DFT results

[LDA] cubic Ti4Fe8Sn3C in Pm-3m, no. 221: bulk modulus = 233 GPa
[GGA-PBE] Hf2CO in R-3m, (10-10) surface, 3.7 Å film: density of states within about 0.2 eV of the Fermi level = 0.629 states/eV per atom